DFT results

Within r2SCAN+rVV10, AuFr4I3 in Cmmm is found to have a calculated E_g of 3.44 eV. Within hybrid DFT (HSE06), UCrAlO6 in P-31c is found to have a calculated E_g of 2.63 eV. Within hybrid DFT (HSE06), Fe8Ba6S15 in I4/m is found to have a calculated E_g of 1.16 eV. Within hybrid DFT (HSE06), PbTmInCl6 in P-31c (remark: 4f levels left out) is found to have a calculated E_g of 4.30 eV. PuPaS4 in P4/mmm was studied in hybrid DFT (HSE06), where its calculated E_g equals 0.88 eV. Within GW (G0W0 from r2SCAN), AgLaBaSe2S in Cmcm is found to have a calculated E_g of 2.63 eV. InLiCs2P2 in Ibam was studied in hybrid DFT (HSE06), where its calculated E_g equals 1.90 eV. TlCs2Ge2I7 in C2/m was studied in r2SCAN+rVV10, where its calculated E_g equals 1.02 eV. TaTl5S4Cl2 in Amm2 was studied in hybrid DFT (HSE06), where its calculated E_g equals 2.41 eV. Within hybrid DFT (HSE06), PdRbSe in C2/m is found to have a calculated E_g of 0.00 eV. HfCs2S3 in Cmcm was studied in hybrid DFT (HSE06), where its calculated E_g equals 2.93 eV. AlRuNiMn in F-43m was studied in DFT (r2SCAN), where its calculated E_g equals 0.00 eV.